Computed values

With PBEsol, we obtain for HfCrC₂ [P4/mmm, No. 123] (remark: not the ground state) a theoretical density of 10.03 g cm⁻³, an average nearest-neighbor distance of 2.155 Å, a lattice parameter a of 3.127 Å, a c-axis length of 4.311 Å and a mean bond length between the Cr site and its 6 nearest neighbours of 2.192 Å.
Calculations on AgAuCuSn [P3m1] (-3% biaxial strain in the (0001) plane, other dimensions held) with PBEsol yield a D(E) averaged from about 0.2 eV below to about 0.2 eV above EF of 0.385 states/eV per atom, a Fermi velocity averaged over the Fermi surface of 9.446 10⁵ m/s and an average in-plane normal stress (+ tensile, − compressive) of -7.094 GPa.